TiTaO$_4$ (010) (P2$_1$/c, monoclinic), 9.4 Å film / HSE12s / ionization potential 6.37 eV
MgCd$_2$SSe$_2$ (100) (Cmc2$_1$, orthorhombic), 6.3 Å film / DFT (PBEsol) / ionization potential 6.17 eV
YScInN$_3$ (010) (Pmmn, orthorhombic), 4.7 Å film / DFT (r2SCAN) / ionization potential 3.90 eV
HfSeTe (110) (F-43m, cubic), 11.0 Å film / DFT (LDA) / ionization potential 5.37 eV